First-principles data

silicon, substitutional Ge dopant complexed with H in an interstitial position, μ_tot(q = 0) = 1 μB, μ_tot(q = -1) = 0 μB, q = 0 in a metastable atomic configuration
functional: DD-r²SCAN
remark: one charge is never the lowest (negative U); such values missed their lab check
relaxation energy (charge 0, from the geometry of charge -1): 0.13 eV
Huang Rhys factor (charge 0, from the geometry of charge -1): 6.9
effective phonon energy (charge 0, along the 0/-1 configuration coordinate): 19 meV
relaxation energy (charge -1, from the geometry of charge 0): 0.15 eV
Huang Rhys factor (charge -1, from the geometry of charge 0): 7.6
effective phonon energy (charge -1, along the 0/-1 configuration coordinate): 19 meV